Computed values

| compound | symmetry | case | functional | result | observed |
|---|---|---|---|---|---|
| cryolite-type Na₃InF₆ | - | - | r2SCAN+rVV10 | density 3.80 g cm⁻³; ΔE vs. competing phases -19 meV per atom; atomization energy per atom 4.11 eV atom⁻¹ | - |
| La₅Zr₃N₈ | R3̄m | - | DFT-r2SCAN | density 7.21 g cm⁻³; ΔE vs. competing phases 55 meV per atom; atomization energy per atom 6.34 eV atom⁻¹; density of states at the Fermi energy 0.26 per eV per atom | - |
| CdRe₂O₈ | P3̄m1 | - | rev-vdW-DF2 | density 5.28 g cm⁻³; ΔE vs. competing phases -113 meV per atom | CdRe2O8 (phase not stated): density = 5.99 g/cm³ |
| Sr₂NiSi | Cmcm | - | DFT-r2SCAN | density 4.43 g cm⁻³; ΔE vs. competing phases 163 meV per atom; atomization energy per atom 3.49 eV atom⁻¹; density of states at the Fermi energy 0.29 per eV per atom | - |
| MnNi₄Zn₃ | I4/mmm | - | DFT-r2SCAN | density 8.59 g cm⁻³; ΔE vs. competing phases 30 meV per atom; atomization energy per atom 3.52 eV atom⁻¹; density of states at the Fermi energy 0.33 per eV per atom | - |
| CrRhAs | P6̄2m | - | DFT-r2SCAN | density 8.51 g cm⁻³; ΔE vs. competing phases -38 meV per atom; atomization energy per atom 4.37 eV atom⁻¹; density of states at the Fermi energy 0.35 per eV per atom | - |
| In3Te4 | P-3m1 | - | rev-vdW-DF2 | density 5.64 g cm⁻³; ΔE vs. competing phases 61 meV per atom; density of states at the Fermi energy 0.58 per eV per atom | - |
| Fe4Al2C | I41/amd | - | DFT-r2SCAN | density 6.06 g cm⁻³; ΔE vs. competing phases 123 meV per atom; atomization energy per atom 4.85 eV atom⁻¹; density of states at the Fermi energy 0.29 per eV per atom | - |
| Bi₄O₄Se₃ | Cm | - | r2SCAN+rVV10 | density 8.81 g cm⁻³; atomization energy per atom 3.66 eV atom⁻¹ | - |
| Zn₂Ta₂O₇ | C2/m | - | r2SCAN+rVV10 | density 6.88 g cm⁻³; ΔE vs. competing phases 124 meV per atom; atomization energy per atom 6.14 eV atom⁻¹ | - |
| La₄IrSe₃ | Cmmm | - | r2SCAN+rVV10 | density 7.23 g cm⁻³; ΔE vs. competing phases 21 meV per atom; atomization energy per atom 5.96 eV atom⁻¹; density of states at the Fermi energy 0.77 per eV per atom | - |
| NaCl-type ZrB | - | - | DFT-r2SCAN | density 5.72 g cm⁻³; ΔE vs. competing phases 360 meV per atom; atomization energy per atom 6.38 eV atom⁻¹; density of states at the Fermi energy 0.55 per eV per atom | density = 6.7 g/cm³ (cubic, theoretical density) |
| Sc₅As₄S | Immm | - | DFT-r2SCAN | density 4.63 g cm⁻³; ΔE vs. competing phases 3 meV per atom; atomization energy per atom 5.18 eV atom⁻¹; density of states at the Fermi energy 0.20 per eV per atom | - |
| Ag₉Si₂O₈(NO₃) | P1 | - | DFT-r2SCAN | density 6.34 g cm⁻³; ΔE vs. competing phases 8 meV per atom; atomization energy per atom 4.03 eV atom⁻¹ | - |
| LiCd₂InSe₄ | Cm | - | DFT-r2SCAN | density 4.98 g cm⁻³; ΔE vs. competing phases 17 meV per atom; atomization energy per atom 2.92 eV atom⁻¹ | - |
| W₅₆Mo₈O | Cm | NM calculation | DFT-r2SCAN | density 17.95 g cm⁻³; atomization energy per atom 7.59 eV atom⁻¹; density of states at the Fermi energy 0.389 per eV per atom | - |
| C₆H₁₄O₄N₄S | C2/c | - | r2SCAN+rVV10 | density 1.65 g cm⁻³; ΔE vs. competing phases 143 meV per atom; atomization energy per atom 4.33 eV atom⁻¹ | - |
| Dy₂MnIr₃ | P6₃/mmc | - | DFT-r2SCAN | density 14.99 g cm⁻³; ΔE vs. competing phases 15 meV per atom; density of states at the Fermi energy 0.65 per eV per atom | - |
| AlSiSe | R3̄m | - | r2SCAN+rVV10 | density 3.17 g cm⁻³; ΔE vs. competing phases -18 meV per atom; atomization energy per atom 4.33 eV atom⁻¹ | - |
| PbTa₃S₆ | P6₃/mcm | - | DFT-r2SCAN | density 7.17 g cm⁻³; ΔE vs. competing phases -58 meV per atom; atomization energy per atom 5.63 eV atom⁻¹; density of states at the Fermi energy 0.26 per eV per atom | - |
| GdAuAl₂ | Cmcm | - | DFT-r2SCAN | density 8.65 g cm⁻³; ΔE vs. competing phases 15 meV per atom; atomization energy per atom 4.35 eV atom⁻¹; density of states at the Fermi energy 0.24 per eV per atom | - |
| K₃Bi₂I₆Br₃ | P2₁/c | - | r2SCAN+rVV10 | density 4.58 g cm⁻³; ΔE vs. competing phases 9 meV per atom; atomization energy per atom 2.62 eV atom⁻¹ | - |
| NaGaTe₂ | P1 | NM calculation | DFT-r2SCAN | density 4.37 g cm⁻³; atomization energy per atom 2.77 eV atom⁻¹ | - |
| β-Mg₂SiO₄ | - | - | r2SCAN+rVV10 | density 3.50 g cm⁻³; ΔE vs. competing phases 31 meV per atom; atomization energy per atom 5.93 eV atom⁻¹ | density = 3.474 g/cm³ (wadsleyite) |
| YCoSn | Pnma | NM calculation | DFT-r2SCAN | density 7.35 g cm⁻³; atomization energy per atom 4.46 eV atom⁻¹; density of states at the Fermi energy 0.623 per eV per atom | - |
| InSbO₄ | P2₁/c | NM calculation | DFT-r2SCAN | density 6.81 g cm⁻³; atomization energy per atom 4.44 eV atom⁻¹ | InSbO4 (tetragonal, P42/mnm): density = 6.89 g/cm³ (calculated from lattice parameters) |
| NaUF₆ | Fm3̄m | - | r2SCAN+rVV10 | density 3.85 g cm⁻³; ΔE vs. competing phases 22 meV per atom; atomization energy per atom 5.20 eV atom⁻¹ | - |
| TiP | Fm3̄m | NM calculation | DFT-r2SCAN | density 4.23 g cm⁻³; atomization energy per atom 5.25 eV atom⁻¹; density of states at the Fermi energy 0.635 per eV per atom | TiP (hexagonal, P63/mmc): density = 4.08 g/cm³ (298 K) |
| Li₂AgSn₂ | I4₁/amd | - | DFT-r2SCAN | density 5.67 g cm⁻³; ΔE vs. competing phases -27 meV per atom; atomization energy per atom 2.83 eV atom⁻¹; density of states at the Fermi energy 0.22 per eV per atom | - |
| Ca₁₂Pd₆ZnIn₄₈ | Cmmm | NM calculation | DFT-r2SCAN | density 6.84 g cm⁻³; atomization energy per atom 2.91 eV atom⁻¹; density of states at the Fermi energy 0.347 per eV per atom | - |
| ErZrN₂ | R3̄m | - | DFT-r2SCAN | density 9.26 g cm⁻³; ΔE vs. competing phases -5 meV per atom; density of states at the Fermi energy 0.23 per eV per atom | - |
| Hf₃₆O | P3̄m1 | NM calculation | DFT-r2SCAN | density 13.24 g cm⁻³; atomization energy per atom 6.43 eV atom⁻¹; density of states at the Fermi energy 0.587 per eV per atom | - |